DFT results

Au₂NiGa [P4/mmm, no. 123] by DFT-HSE06 => elastic constant C13 143.6 GPa, elastic constant C33 169.9 GPa, elastic constant C44 57.76 GPa, Poisson's ratio (Hill average) 0.398, longitudinal speed of sound in a polycrystal 3.696 km/s, transverse speed of sound in a polycrystal 1.524 km/s
HfTiMnRh [P4mm, no. 99] by DFT-HSE06 => elastic constant C13 106.1 GPa, elastic constant C33 382.0 GPa, elastic constant C44 90.73 GPa, Poisson's ratio (Hill average) 0.274, longitudinal speed of sound in a polycrystal 5.594 km/s, transverse speed of sound in a polycrystal 3.122 km/s
HfPdIn₂ [P4/mmm, no. 123] by rev-vdW-DF2 => elastic constant C13 97.39 GPa, elastic constant C33 133.5 GPa, elastic constant C44 67.21 GPa, Poisson's ratio (Hill average) 0.328, longitudinal speed of sound in a polycrystal 3.932 km/s, transverse speed of sound in a polycrystal 1.991 km/s
NaAlS₂ [R3̄m, no. 166] by DFT-PBEsol => elastic constant C13 27.19 GPa, elastic constant C33 104.9 GPa, elastic constant C44 33.28 GPa, Poisson's ratio (Hill average) 0.229, longitudinal speed of sound in a polycrystal 6.677 km/s, transverse speed of sound in a polycrystal 3.959 km/s
ordered In₀.₄Al₀.₆As₀.₈Sb₀.₂ [R3m, no. 160] by DFT-PBEsol => elastic constant C13 33.49 GPa, elastic constant C33 117.1 GPa, elastic constant C44 27.47 GPa, Poisson's ratio (Hill average) 0.280, Vickers hardness (empirical estimate) 4.720 GPa, longitudinal speed of sound in a polycrystal 4.689 km/s
CsNaMoCl6 [P312] by DFT-PBEsol => elastic constant C13 8.87 GPa, elastic constant C33 14.79 GPa, elastic constant C44 5.93 GPa, largest spin moment on one atom 1.427 μB, Poisson's ratio (Hill average) 0.378, longitudinal speed of sound in a polycrystal 2.484 km/s
CaSiN₂ [I4̄2d, no. 122] by DFT-PBEsol => elastic constant C13 109.4 GPa, elastic constant C33 133.4 GPa, elastic constant C44 110.4 GPa, Poisson's ratio (Hill average) 0.270, longitudinal speed of sound in a polycrystal 8.561 km/s, transverse speed of sound in a polycrystal 4.809 km/s
NaBiSn₂O₆ [R3, no. 146] by HSE03+SOC => elastic constant C13 72.42 GPa, elastic constant C33 194.6 GPa, elastic constant C44 70.71 GPa, Poisson's ratio (Hill average) 0.273, longitudinal speed of sound in a polycrystal 5.543 km/s, transverse speed of sound in a polycrystal 3.098 km/s
BeCdHgTe3 [P3m1] by DFT-PBEsol => elastic constant C13 31.56 GPa, elastic constant C33 88.54 GPa, elastic constant C44 15.97 GPa, Poisson's ratio (Hill average) 0.331, longitudinal speed of sound in a polycrystal 3.243 km/s, transverse speed of sound in a polycrystal 1.629 km/s
ordered Cs₀.₅Na₀.₅ZnSb [P3̄m1, no. 164] by DFT-HSE06 => elastic constant C13 9.17 GPa, elastic constant C33 25.61 GPa, elastic constant C44 12.21 GPa, Poisson's ratio (Hill average) 0.213, longitudinal speed of sound in a polycrystal 3.302 km/s, transverse speed of sound in a polycrystal 1.993 km/s
LaCuSi₂ [R3̄m, no. 166] by DFT-PBEsol => elastic constant C13 66.08 GPa, elastic constant C33 165.5 GPa, elastic constant C44 76.15 GPa, Drude plasma energy (mean over directions) 3.691 eV, Drude plasma energy (in the basal plane) 4.010 eV, Drude plasma energy (along c) 2.952 eV
CdZn4SSe4 [R3m] by DFT-PBEsol => elastic constant C13 40.25 GPa, elastic constant C33 118.2 GPa, elastic constant C44 21.68 GPa, Poisson's ratio (Hill average) 0.322, longitudinal speed of sound in a polycrystal 4.301 km/s, transverse speed of sound in a polycrystal 2.202 km/s
V₂Fe₃Al [P4/mmm, no. 123] by DFT-PBEsol => elastic constant C13 152.7 GPa, elastic constant C33 377.6 GPa, elastic constant C44 112.0 GPa, largest spin moment on one atom 0.842 μB, Poisson's ratio (Hill average) 0.288, longitudinal speed of sound in a polycrystal 7.252 km/s
NbRhIr₂ [P4/mmm, no. 123] by DFT-PBEsol => elastic constant C13 231.8 GPa, elastic constant C33 519.6 GPa, elastic constant C44 246.9 GPa, Poisson's ratio (Hill average) 0.243, longitudinal speed of sound in a polycrystal 5.996 km/s, transverse speed of sound in a polycrystal 3.494 km/s
CsKPdC₂ [P3m1, no. 156] by DFT (LDA) => elastic constant C13 15.63 GPa, elastic constant C33 267.1 GPa, elastic constant C44 4.44 GPa, Poisson's ratio (Hill average) 0.341
VMo2S5Se [P3m1] by rVV10 => elastic constant C13 16.48 GPa, elastic constant C33 50.48 GPa, elastic constant C44 14.11 GPa, largest spin moment on one atom 0.763 μB, Poisson's ratio (Hill average) 0.247
LaPd₂Si [R3̄m, no. 166] by HISS => elastic constant C13 81.57 GPa, elastic constant C33 134.0 GPa, elastic constant C44 14.87 GPa, Poisson's ratio (Hill average) 0.392, longitudinal speed of sound in a polycrystal 4.208 km/s, transverse speed of sound in a polycrystal 1.771 km/s
Sr4MgSe5 [R-3m] by DFT-PBEsol => elastic constant C13 33.12 GPa, elastic constant C33 80.47 GPa, elastic constant C44 36.24 GPa, Poisson's ratio (Hill average) 0.257, longitudinal speed of sound in a polycrystal 4.310 km/s, transverse speed of sound in a polycrystal 2.465 km/s
Sc2YAl2N5 [R3m] by DFT-HSE06 => elastic constant C13 90.99 GPa, elastic constant C33 501.8 GPa, elastic constant C44 145.1 GPa, Poisson's ratio (Hill average) 0.232, longitudinal speed of sound in a polycrystal 9.344 km/s, transverse speed of sound in a polycrystal 5.519 km/s
CaCdLaAg [P4mm] by DFT-HSE06 => elastic constant C13 28.41 GPa, elastic constant C33 61.35 GPa, elastic constant C44 22.57 GPa, Poisson's ratio (Hill average) 0.289, longitudinal speed of sound in a polycrystal 3.274 km/s, transverse speed of sound in a polycrystal 1.785 km/s
ordered Mg₀.₅Zn₀.₅Se [R3m, no. 160] by DFT-PBEsol => elastic constant C13 36.22 GPa, elastic constant C33 96.76 GPa, elastic constant C44 15.87 GPa, Poisson's ratio (Hill average) 0.340, longitudinal speed of sound in a polycrystal 4.384 km/s, transverse speed of sound in a polycrystal 2.156 km/s
LiVPd₂ [P4/mmm, no. 123] by DFT-PBEsol => elastic constant C13 71.71 GPa, elastic constant C33 86.57 GPa, elastic constant C44 71.34 GPa, Drude plasma energy (mean over directions) 5.384 eV, Drude plasma energy (in the basal plane) 5.421 eV, Drude plasma energy (along c) 5.310 eV
K2BaTa2O7 [I4/mmm] by DFT-PBEsol => elastic constant C13 46.74 GPa, elastic constant C33 136.9 GPa, elastic constant C44 33.43 GPa, Poisson's ratio (Hill average) 0.264, longitudinal speed of sound in a polycrystal 5.348 km/s, transverse speed of sound in a polycrystal 3.028 km/s
CuAl2AsS2 [I-4m2] by N12 => elastic constant C13 64.20 GPa, elastic constant C33 111.8 GPa, elastic constant C44 47.75 GPa, Poisson's ratio (Hill average) 0.300, longitudinal speed of sound in a polycrystal 6.011 km/s, transverse speed of sound in a polycrystal 3.210 km/s
LaTi₂SnC [P4/mmm, no. 123] by DFT-PBEsol => elastic constant C13 33.27 GPa, elastic constant C33 199.8 GPa, elastic constant C44 23.73 GPa, largest spin moment on one atom 0.274 μB, Poisson's ratio (Hill average) 0.300, longitudinal speed of sound in a polycrystal 5.213 km/s
AlGeS₂ [R3̄m, no. 166] by DFT-PBEsol => elastic constant C13 25.07 GPa, elastic constant C33 223.6 GPa, elastic constant C44 12.18 GPa, Drude plasma energy (mean over directions) 4.072 eV, Drude plasma energy (in the basal plane) 4.150 eV, Drude plasma energy (along c) 3.910 eV
Ca₂TeI₂ [R3̄m, no. 166] by optB88-vdW => elastic constant C13 10.46 GPa, elastic constant C33 26.49 GPa, elastic constant C44 7.43 GPa, Poisson's ratio (Hill average) 0.268
SrCa2As2 [P-3m1] by DFT-r2SCAN => elastic constant C13 27.17 GPa, elastic constant C33 49.17 GPa, elastic constant C44 32.63 GPa, Poisson's ratio (Hill average) 0.258, longitudinal speed of sound in a polycrystal 4.547 km/s, transverse speed of sound in a polycrystal 2.597 km/s
ScInSe₂ [P6₃/mmc, no. 194] by DFT-HSE06 => elastic constant C13 25.32 GPa, elastic constant C33 92.41 GPa, elastic constant C44 23.95 GPa, Poisson's ratio (Hill average) 0.251, longitudinal speed of sound in a polycrystal 3.918 km/s, transverse speed of sound in a polycrystal 2.261 km/s
ZrTa₂Ru [P4mm, no. 99] by DFT-PBEsol => elastic constant C13 142.8 GPa, elastic constant C33 254.2 GPa, elastic constant C44 96.65 GPa, Drude plasma energy (mean over directions) 5.918 eV, Drude plasma energy (in the basal plane) 6.392 eV, Drude plasma energy (along c) 4.830 eV
Zr₂TiAu [P4/mmm, no. 123] by DFT-r2SCAN => elastic constant C13 109.4 GPa, elastic constant C33 148.7 GPa, elastic constant C44 72.45 GPa, Poisson's ratio (Hill average) 0.333, longitudinal speed of sound in a polycrystal 4.517 km/s, transverse speed of sound in a polycrystal 2.260 km/s
B₄CO₄ [I4̄, no. 82] by DFT-PBEsol => elastic constant C13 139.7 GPa, elastic constant C33 461.3 GPa, elastic constant C44 278.8 GPa, Poisson's ratio (Hill average) 0.166, longitudinal speed of sound in a polycrystal 12.94 km/s, transverse speed of sound in a polycrystal 8.192 km/s